| Crystal | Symmetry | Theory | Result |
|---|---|---|---|
| intermetallic Ti₂Ni₃ | C2/m, monoclinic | r²SCAN | density of states within about 0.4 eV of the Fermi level 0.806 states/eV per atom |
| WHfSe₃Te | P3m1, trigonal | rVV10 | density of states within about 0.4 eV of the Fermi level 0.368 states/eV per atom; shear modulus (Hill average) 14.12 GPa; Young's modulus (Hill average) 37.90 GPa; elastic constant C11 83.66 GPa; elastic constant C12 55.20 GPa; elastic constant C13 13.25 GPa |
| Sn₂GeSi₉ | P3m1, trigonal | SCAN | density of states within about 0.4 eV of the Fermi level 0.107 states/eV per atom |
| zirconium vanadium germanide ZrVGe | I4/mmm, tetragonal | TASK | density of states within about 0.4 eV of the Fermi level 0.522 states/eV per atom |
| intermetallic WMoRhAl₉ | P312, trigonal | LDA | density of states within about 0.4 eV of the Fermi level 0.352 states/eV per atom |
| intermetallic WAl₅ | P6₃22, hexagonal | PBEsol+SOC | density of states within about 0.4 eV of the Fermi level 0.188 states/eV per atom |
| intermetallic MgYAl₄ | P-3m1, trigonal | HSE06 | density of states within about 0.4 eV of the Fermi level 0.386 states/eV per atom |
| TaNbPt₂S₆Se₂ | Cm, monoclinic | GFN1-xTB (tight binding) | density of states within about 0.4 eV of the Fermi level 0.514 states/eV per atom |